{"compound": "P diffusion along the Ru(0001)/N-terminated TiN(111) coincidence interface", "system": "matched at 16:13 surface cells, rotated by 13.9°, TiN strained by 0.3% and 0.3%", "method": "DFT (PBEsol)", "remark": "the same calculation in r2SCAN missed its lab check; an idealized interface", "energy of the substitutional P above the most stable state of P there [eV]": 0.00, "energy of the pair of substitutional P and a vacancy on Ru sites above the most stable state of P there [eV]": 1.11, "energy of the P interstitial or interstitialcy above the most stable state of P there [eV]": 1.41}
{"compound": "the reaction Ru(chd)(CO)3* + O* → Ru(CO)3* + cyclo[CH(O)CH2CH2CHCHCH]* on Ru(0001)", "system": "chd: 1,3-cyclohexadiene", "method": "harmonic transition-state theory on rev-vdW-DF2", "remark": "this method missed its lab check on barriers; a ligand is bound by another atom than usual; only an estimate, as no saddle converged", "log10 of the backward rate constant in s⁻¹ (300 °C, per site at unit coverages)": -5.9}
{"compound": "non-crystalline InGaZnO4", "system": "O atom (neighbours Ga at 1.90 Å (which has 5 O), Ga at 1.94 Å (5 O), Ga at 2.07 Å (5 O), In at 2.17 Å (5 O); 2.34 Å from the defect) at an O vacancy with one H 2.9 Å away (charge 0; as H on metal; the missing O was bonded to 3 In and 1 Ga; the metals nearest to the vacant site are In at 1.8 Å, In at 2.2 Å, Ga at 2.2 Å, In at 3.4 Å and In at 3.6 Å)", "method": "r2SCAN meta-GGA", "remark": "a learned potential made the glass; it may ionize in a larger cell; this form is never the stable one in HSE06", "net s spin on the atom (in its PAW sphere) [electrons]": 0.007, "net p spin on the atom (in its PAW sphere) [electrons]": 0.044}
{"compound": "clean Si(001)-2×1, strained by −1.5% in its plane", "system": "neutral As atom on Si's site, 2.29 nm² cell", "method": "r2SCAN+rVV10", "remark": "a carrier lies partly on the slab's underside; its k-points omit Γ, so the gap may be too wide", "highest occupied level of the slab (with As in the third atomic layer (between the dimer rows), relative to vacuum) [eV]": -4.83, "lowest unoccupied level of the slab (with As in the third atomic layer (between the dimer rows), relative to vacuum) [eV]": -4.66, "highest occupied level of the slab (with As in the third atomic layer (under a dimer row), relative to vacuum) [eV]": -4.87, "lowest unoccupied level of the slab (with As in the third atomic layer (under a dimer row), relative to vacuum) [eV]": -4.65}